Co2Ge (space group P4/nmm, No. 129) | HSE | N(E) within ~0.4 eV of EF: 0.257 states/eV per atom | spin polarization P close to the Fermi level: 12.40 % | max. atomic spin moment ms: 2.073 μ_B
Ge13C (space group I-4m2, No. 119), antimony atom occupying a germanium lattice site (site 4 of 7), site fraction 1/26 | PET-OMat-S (machine-learned potential) | substitution energy E_sub: 0.7 eV
AuAg4Ga (space group Amm2, No. 38), neutral gold vacancy, 36-atom simulation cell | vdW-DF2 | N(E) within ~0.4 eV of EF: 0.280 states/eV per atom
SrSbAsO6 (11-20) (space group P312, No. 149), 10.2 Å thick film | SCAN+rVV10 | E_vac − E_CBM: 4.5 eV
Y2Co4Si3P (space group P4mm, No. 99), neutral yttrium vacancy (next to 8 Co, 4 P and 4 Si), 40-atom simulation cell | r²SCAN (remark: doubtful) | total spin moment per cell: 4.697 μ_B | max. atomic spin moment ms: 0.680 μ_B
BaCa3Ag4Se2Te2F4 (space group I4mm, No. 107) | SevenNet-l3i5 (machine-learned potential) | shear sound speed (polycrystalline): 1.830 km s⁻¹ | ΘD (elastic): 219.8 K
Ag3AsS4 (space group Pmn21), (100) surface, 11.6 Å film | BLYP+D3 | calculated minimum vertical band gap: 1.225 eV
orthorhombic Cu3Ge (100), 10.4 Å thick film | r²SCAN | work function: 4.8 eV; vs measured: Cu3Ge (Pmmn): work function = 4.47 eV (epitaxial film on sapphire, average value, Kelvin probe force microscopy)
Co3CuAl4 (space group P4/mmm, No. 123), neutral copper-on-aluminum antisite (8-fold site), 32-atom simulation cell | r²SCAN | N(E) within ~0.4 eV of EF: 0.375 states/eV per atom
Mg2Zn4S3Se3 (space group Pm, No. 6), chlorine atom occupying a selenium lattice site (site 3 of 3), site fraction 1/6 | r²SCAN | a-axis lattice constant: 6.964 Å | length of lattice vector b: 3.999 Å | lattice parameter c: 9.704 Å | average nearest-neighbor distance at the 4-coordinate dopant site: 2.615 Å | ΔV_atom/V_atom: 1.479 %
Fe2PtPdNi2 (110) (space group P4/mmm, No. 123), 7.4 Å thick film | r2SCAN+rVV10 | work function: 4.8 eV
orthorhombic SnSe (space group Pnma, No. 62), nanosheet, 2 layers thick | r2SCAN+rVV10 | mean distance to the closest neighbouring atom: 2.723 Å | thickness between the outermost atoms: 8.739 Å | average spacing between neighboring layers: 5.774 Å
LaNiBi (space group F-43m, No. 216) | r2SCAN+rVV10 | volume per atom: 25 Å³/atom
Ag2ZnAsS4 (space group I-4) | HSE | calculated band gap: 0.0 eV
Sc2GeTe4 (space group C2/m, No. 12) | HISS | calculated max. energy gap near EF: 1.152 eV | calculated E_LUMO − E_HOMO: 1.152 eV
hexagonal CoS (10-10), 11.4 Å thick film | r²SCAN | mean distance to the closest neighbouring atom: 2.250 Å | film thickness (nucleus to nucleus): 10.32 Å | min. internuclear distance: 2.183 Å
2H-TaS2 (space group P6_3/mmc, No. 194), hafnium atom occupying a tantalum lattice site, 12.5% Hf doping | rVV10 (remark: doubtful: this method may have relaxed the cell to another structure than the given one) | N(E) within ~0.4 eV of EF: 0.619 states/eV per atom
Ca2Mg3Y (space group P4/mmm), (110) surface, 8.1 Å film | HISS (remark: doubtful: it includes the strain energy of another functional's geometry) | surface energy σ: 0.7 J m⁻²
Sc3BiS6 (space group P21/m) | r²SCAN | ΔEf: -1.7 eV per atom
VMo4GeSi2 (space group I4/mcm, No. 140) | PET-OMat-S (machine-learned potential) | elastic constant C44: 95.30 GPa | Voigt-Reuss-Hill Poisson ratio ν_VRH: 0.285 | longitudinal sound velocity vl (polycrystalline): 6.704 km s⁻¹ | shear sound speed (polycrystalline): 3.675 km s⁻¹ | ΘD (elastic): 501.3 K
InGa2B2Sb5 (space group R3m, No. 160) | r²SCAN | N(E) within ~0.2 eV of EF: 0.077 states/eV per atom
ScInO (space group R-3m), (10-11) surface, 8.9 Å film | r²SCAN | N(E) within ~0.2 eV of EF: 0.330 states/eV per atom
PtNi8 (space group I4/mmm), (100) surface, 15.0 Å film | r²SCAN | N(E) within ~0.2 eV of EF: 1.149 states/eV per atom | spin polarization P close to the Fermi level: -74.10 % | max. atomic spin moment ms: 0.964 μ_B
Pt3NiCuAl7 (space group Amm2, No. 38) | HSE | N(E) within ~0.4 eV of EF: 0.278 states/eV per atom